First-principles data

* CaF2 in P4_2/mnm, tetragonal, (110) surface: DFT (r2SCAN) VBM depth below vacuum 8.5 eV [measured: CaF2 (Fm-3m): ionisation energy = 11.96 eV (printed as work function, Fermi energy plus half the gap)]
* VLiSiS3 in P-31m, trigonal: r2SCAN+rVV10 shear modulus of elasticity 39 GPa, E-modulus 95 GPa